Computed values

Compound	Space group	System	Functional	Remark	Result
ordered Sc$_{0.25}$Al$_{0.75}$N	Amm2	(010) in-plane biaxial strain of +2%	r2SCAN meta-GGA	-	elastic strain energy 10.12 meV atom⁻¹; mean biaxial stress (tension positive) 7.236 GPa
Pd$_2$CoAu	P4/mmm	-	HSE06 hybrid DFT	-	mean density of states in a window of roughly ±0.2 eV centred on E$_F$ 0.487 states/eV per atom; spin polarisation in the vicinity of the Fermi level -54.65 %; Hill shear modulus 21.48 GPa; isotropic Young's modulus in the Voigt–Reuss–Hill (VRH) scheme 61.09 GPa; C$_{11}$ 148.8 GPa; C$_{12}$ 117.0 GPa
RuLiZn$_2$	P4/mmm	-	MACE-MPA-0 (machine-learned potential)	-	average volume per atom 13.7 Å3/atom
Mg$_2$BiS	R$\bar{3}$m	-	SevenNet-l3i5 (machine-learned potential)	-	average volume per atom 22.8 Å3/atom
Y$_3$CoAl$_3$Si$_2$	P$\bar{6}$2m	-	HSE06 hybrid DFT	-	compression modulus 102 GPa
TiIrAg$_2$	P4/mmm	-	DFT (PBEsol)	-	C$_{12}$ 206.2 GPa; C$_{13}$ 136.3 GPa; C$_{33}$ 210.5 GPa; C$_{44}$ 60.08 GPa; highest spin magnetic moment among all atomic sites 0.457 μB; direction-averaged ω$_p$ 3.859 eV
CoNiAl$_2$	Cm	-	rev-vdW-DF2	doubtful: it includes the strain energy of another functional's geometry	heat of formation -0.52 eV atom⁻¹
tungsten dioxide (WO$_2$)	R3m	-	SevenNet-0+D3(BJ) (machine-learned potential)	without LO-TO splitting	highest phonon wavenumber at q = 0 (without LO–TO splitting) 686 cm-1
ordered Mg$_{0.5}$Cd$_{0.5}$SiP$_2$	I$\bar{4}$	(001) in-plane biaxial strain of -2.4%	PET-MAD-S 1.6 (machine-learned potential)	-	average volume per atom 20.7 Å3/atom
SiC2N4	Pn-3m	-	HSE06 hybrid DFT	-	calculated band gap E$_g$ 5.59 eV
Ag$_3$AuSe$_2$	R32	-	PET-OMat-S (machine-learned potential)	-	compression modulus 39 GPa
Al2Hf2O7	C2/m	-	DFT (PBEsol)	-	directional harmonic mean hole mass ⟨1/m$_h$*⟩⁻¹ 1.651 m_0
Ga$_7$NP$_6$	I$\bar{4}$m2	-	HSE06 hybrid DFT	without LO-TO splitting	highest phonon wavenumber at q = 0 (without LO–TO splitting) 481 cm-1
Li$_3$AsSe$_4$	P$\bar{4}$3m	-	SevenNet-0 (machine-learned potential)	-	Hill shear modulus 8.83 GPa; isotropic Young's modulus in the Voigt–Reuss–Hill (VRH) scheme 23.46 GPa; C$_{11}$ 31.50 GPa; C$_{12}$ 18.33 GPa; C$_{44}$ 10.75 GPa; Poisson's ratio (Hill) 0.328
CsLi₂AsBr₆	R-3	-	r2SCAN meta-GGA	-	directional harmonic mean hole mass ⟨1/m$_h$*⟩⁻¹ 2.568 m_0
aluminum monoxycarbide (Al$_2$CO)	R$\bar{3}$m	-	evGW0@PBEsol	-	calculated lowest direct bandgap 2.023 eV